Calculated properties

Si0.5Ge0.5(100)-(2×1) slab with one H adsorbed on each atom of the surface dimers, reaction Si-H* + aniline → Si-NHPh* + H2, simulation cell cross-section 1.22 nm² by r2SCAN+rVV10 (remark: one random arrangement of the alloy) => d_N-Si (new bond, product state) 1.75 Å
β-Si3N4(0001) slab with surface densities of 6.0 nm⁻² for Cl and 6.0 nm⁻² for NH, reaction Cl* + aniline → NHPh* + HCl, simulation cell cross-section 1.50 nm² by r2SCAN+rVV10 => d_N-Si (new bond, product state) 1.73 Å
α-cristobalite SiO2(101) at a coverage of 4.9 Cl nm⁻², reaction Cl* + SiMe3(NMe2) → NMe2* + SiMe3Cl (SiMe3(NMe2) = (dimethylamino)trimethylsilane), simulation cell cross-section 1.63 nm² by r2SCAN+rVV10 => d_N-Si (new bond, product state) 1.68 Å
otherwise H-covered 4H-SiC(11-20), reaction NH3(g) → NH2* + H* (dissociative adsorption; NH2 goes to the Si atom and H to the C atom) at two bonded surface atoms (bare Si and bare C), 1.07 nm² cell by r2SCAN+rVV10 => r(N-Si), bond formed, in the product geometry 1.73 Å, r(H-C), bond formed, in the product geometry 1.10 Å